First-principles data

Task: estimate the HSE06 result for N on O's site with added H near the interface of amorphous SiO2 on amorphous InGaZnO4 (model 2) (3.5 Å into the amorphous InGaZnO4 from interface 2) (remark: one site in one model; a metastable level; the glass itself may hold the carrier; the passivant doesn't stay bonded at the defect; includes a wider rearrangement of the stack; this method missed its lab check).
Answer: E_t − E_v (+2/+1), a-InGaZnO₄ 0.45 eV

Q: What does TASK give for N on O's site near the interface of amorphous Al2O3 on amorphous InGaZnO4 (1.4 Å into the amorphous Al2O3 from interface 2, at a site bonded to 3 Al) (remark: one site in one model; a metastable level in HSE06; the glass itself may hold the carrier; includes a wider rearrangement of the stack; not converged with the cell's size; the same calculation in HSE06 missed its lab check)?
A: The E_t − E_v (+3/+2), a-InGaZnO₄ is 0.97 eV.